Calculated properties

hexagonal MoZrN2 (No. 174), neutral Mo vacancy defect (VMo) (site 2 of 3), 36-atom host supercell
functional: DFT-PBE
mean outward displacement of first-shell atoms from the defect site: 0.077 Å
maximum host-atom displacement: 0.144 Å